First-principles data

With r²SCAN+rVV10, we obtain for NaCl-type AlN with Lu substituting 4.17% of the cations (stress-free, one quasi-random Al46Lu2N48 cell) an average AIM (Bader) charge of Al of 2.54 e, an average AIM (Bader) charge of Lu of 1.94 e and an average AIM (Bader) charge of N of -2.52 e. With r²SCAN + T-matrix and Boltzmann transport, we obtain for P on N's site in wurtzite AlN [P63mc] (charge +1, 1 unpaired electron, no free-carrier scattering, 1e20 defects/cm³) (remark: this method missed its lab check on dopants that give free carriers; leaves out scattering by the defect's spin or reorientation) an average phonon-defect scattering rate at 2 THz due to the mass difference only of 0.046 ns⁻¹, an average phonon-defect scattering rate at 3 THz due to the mass difference only of 0.25 ns⁻¹, an average phonon-defect scattering rate at 4 THz due to the mass difference only of 0.88 ns⁻¹, an average phonon-defect scattering rate at 6 THz due to the mass difference only of 6.9 ns⁻¹, an average phonon-defect scattering rate at 8 THz due to the mass difference only of 21 ns⁻¹ and an average phonon-defect scattering rate at 12 THz due to the mass difference only of 13 ns⁻¹.